{"compound": "wurtzite Ga0.75Sc0.25N with B on 12.5% of the cation sites", "system": "stress-free, one quasi-random Ga30Sc12B6N48 cell", "method": "DFT-LDA", "remark": "not checked against measurements", "lattice constant a [Å]": 3.203, "lattice constant c [Å]": 4.971}
{"compound": "Mg-doped wurtzite ZnS with Mg on 8.33% of cation sites", "system": "zero stress, one Zn44Mg4S48 special quasirandom structure (SQS)", "method": "r2SCAN+rVV10", "remark": "not checked against measurements", "lattice constant a [Å]": 3.809, "lattice constant c [Å]": 6.246}
{"compound": "N-substituted o-ZrO2 (Pca2₁, polar) with N on 6.25% of anion sites and compensating vacancies on 3.12% of O sites", "system": "fully relaxed Zr32O58N4 supercell", "method": "HSE06 hybrid DFT", "remark": "not checked against measurements; the polar phase is strongly distorted; a more distorted form of the stress-free polar phase is lower", "lattice constant a [Å]": 5.218, "lattice constant b [Å]": 5.079, "lattice constant c [Å]": 5.105}
{"compound": "D022-TiGa3", "space_group": "I4/mmm", "method": "DFT (PBEsol)", "lattice constant a [Å]": 3.7466, "lattice constant c [Å]": 8.6763, "experimental value": "a = 3.789, c = 8.734 Å (D022)"}
{"compound": "wurtzite Zn0.67Mg0.33O with Na on 4.17% of the cation sites and compensating vacancies on 2.08% of the O sites", "system": "stress-free, one quasi-random Zn30Mg16Na2O47 cell", "method": "HSE06 hybrid DFT", "remark": "not checked against measurements", "lattice constant a [Å]": 3.276, "lattice constant c [Å]": 5.191}
{"compound": "Be-doped wurtzite ZnO with Be on 33.3% of cation sites", "system": "zero stress, one Zn32Be16O48 special quasirandom structure (SQS)", "method": "DFT-LDA", "remark": "not checked against measurements", "lattice constant a [Å]": 3.011, "lattice constant c [Å]": 4.875}
{"compound": "Er-doped wurtzite GaN with Er on 25% of cation sites", "system": "zero stress, one Ga36Er12N48 special quasirandom structure (SQS)", "method": "DFT-LDA", "remark": "not checked against measurements", "lattice constant a [Å]": 3.301, "lattice constant c [Å]": 5.216}
{"compound": "zinc blende GaN with Y on 50% of the cation sites", "system": "stress-free, one quasi-random Ga24Y24N48 cell", "method": "DFT-LDA", "remark": "not checked against measurements", "lattice constant a [Å]": 4.814}
{"compound": "Sc-doped wurtzite AlN with Sc on 16.7% of cation sites", "system": "(0001) thin film under +1% biaxial strain, one quasirandom Al40Sc8N48 supercell", "method": "r2SCAN+rVV10", "remark": "not checked against measurements", "lattice constant a [Å]": 3.212, "lattice constant c [Å]": 4.951}
{"compound": "Ruddlesden–Popper (RP) compound Sr4Hf3O10", "system": "P21/c, zero stress, ideal RP cell axes, a ≤ b", "method": "DFT (PBEsol)", "remark": "the Ruddlesden-Popper cell can't hold tilts that may lower it", "lattice constant a [Å]": 4.079, "lattice constant b [Å]": 4.079, "lattice constant c [Å]": 28.903, "volume per formula unit [Å³]": 240.44}
{"compound": "silicon-doped Hf0.5Zr0.5O2 in the polar Pca2_1 phase, Si on 6.25% of cation sites", "system": "(111) thin film under 0% biaxial strain, one quasirandom Hf15Zr15Si2O64 supercell", "method": "r2SCAN meta-GGA", "remark": "not checked against measurements", "lattice constant a [Å]": 5.298, "lattice constant b [Å]": 5.042, "lattice constant c [Å]": 5.055}
{"compound": "layered hexagonal phase of Al0.67Sc0.33N with an indium cation fraction of 2.08%, constrained to stay flat", "system": "zero stress, one Al31Sc16InN48 special quasirandom structure (SQS)", "method": "DFT-LDA", "remark": "not checked against measurements", "lattice constant a [Å]": 3.417, "lattice constant c [Å]": 4.241}
{"compound": "wurtzite AlN with Sc on 8.33% of the cation sites", "system": "(0001) film at +1% biaxial strain, one quasi-random Al44Sc4N48 cell", "method": "r2SCAN meta-GGA", "remark": "not checked against measurements", "lattice constant a [Å]": 3.177, "lattice constant c [Å]": 4.959}
{"compound": "layered hexagonal phase of AlN containing zinc at 8.33% and hafnium at 8.33% of the cation sites, constrained to stay flat", "system": "zero stress, one Al40Zn4Hf4N48 special quasirandom structure (SQS)", "method": "DFT (PBEsol)", "remark": "not checked against measurements", "lattice constant a [Å]": 3.345, "lattice constant c [Å]": 4.255}
{"compound": "SrTiO3 crystallized in a perovskite lattice", "system": "(111) layer, -0.5% equibiaxial strain, P1 space group, pc axes a ≤ b ≤ c", "method": "DFT (PBEsol)", "remark": "not checked against measurements; its symmetry isn't settled", "lattice constant a [Å]": 3.879, "lattice constant b [Å]": 3.881, "lattice constant c [Å]": 3.891, "volume per formula unit [Å³]": 58.58, "mean bond angle at the anions that join octahedra [degrees]": 170.8, "largest deviation of a cell angle from 90° [degrees]": 0.4}
{"compound": "zirconium-alloyed rutile TiO2 containing 1 Zr in place of Ti per 8 formula units", "system": "(110)-oriented film, pseudomorphic on IrO2, P1 symmetry, axes of the ideal rutile cell with a ≤ b", "method": "DFT-LDA", "remark": "not checked against measurements; for one orientation of the dopants", "lattice constant a [Å]": 4.465, "lattice constant b [Å]": 4.467, "lattice constant c [Å]": 3.140, "volume per formula unit [Å³]": 31.31, "largest deviation of a cell angle from 90° [degrees]": 0.2}